DFT results

Crystal & Symmetry & Theory & Result \\
\hline
NaNpTaO6 & P-31c & r2SCAN shifted to the HSE06 gap & refractive index at 589 nm (E ⊥ c) 2.18; real part of the refractive index for E ∥ c at 589 nm 1.86 \\
thallous arsenate & P6$_3$, #173 & r2SCAN shifted to the HSE06 gap & refractive index at 589 nm (E ⊥ c) 2.16; real part of the refractive index for E ∥ c at 589 nm 2.20 \\
Al$_2$Mg$_2$BaN$_4$ & Cm, #8 & r2SCAN shifted to the HSE06 gap & index of refraction along b at a wavelength of 589 nm 2.22; refractive index at 589 nm at 58° to the c axis 2.28; RI at 589 nm (vibration direction 13° from a) 2.30 \\
C3H6ClN3O4 & Cmc21 & r2SCAN+rVV10 shifted to the HSE06 gap & index of refraction along a at a wavelength of 589 nm 1.75; index of refraction along b at a wavelength of 589 nm 1.76; real part of the refractive index for E ∥ c at 589 nm 1.68 \\